First-principles data

Fe3SeTe2 [P4mm] (-1.5% uniaxial strain along [100]) was studied in PBE+D3(BJ), where its magnetic moment equals 0.98 Bohr magnetons per atom.
Within LDA, GaAlN₂ [P3m1, trigonal] (P3m1 ordering, 33% unlike pairs) (remark: doubtful: it includes the strain energy of another functional's geometry) is found to have a ΔHf of -1.44 eV/atom.
GaSc3N4 [P-43m] (on the lattice of GaY3N4) was studied in PBE, where its polycrystalline shear modulus in the Voigt-Reuss-Hill approximation equals 43.14 GPa, its VRH Young's modulus equals 104.4 GPa, its second-order elastic constant C11 equals 106.8 GPa, its second-order elastic constant C12 equals 36.73 GPa and its second-order elastic constant C44 equals 49.60 GPa.
In₈SeSTe₆ [Cmm2, orthorhombic] (at 4.5 GPa) was studied in r2SCAN+rVV10, where its cell volume per atom equals 26.8 A^3/atom.
Within PBEsol, a freestanding sheet of MgCdBr₄ is found to have a lowest zone-center optical phonon frequency (negative if imaginary) of 57.78 cm^-1.
SnSi3 [P-4m2] (on the lattice of GeSi3) was studied in revPBE (remark: doubtful), where its D(E) averaged from about 0.2 eV below to about 0.2 eV above EF equals 0.022 states/eV per atom.
Si₂GeSn [P3m1, trigonal] (at 1 GPa) was studied in r2SCAN, where its cell volume per atom equals 23.9 A^3/atom.
FeCoB₂ [Pmc2₁, orthorhombic] (+2.4% strain along [001], no Poisson relaxation) was studied in PBE, where its D(E) averaged from about 0.2 eV below to about 0.2 eV above EF equals 0.546 states/eV per atom, its spin polarization around the Fermi energy equals -59.49 %, its maximum local spin moment equals 1.215 μB and its applied uniaxial stress (σ > 0 for tension) equals 8.631 GPa.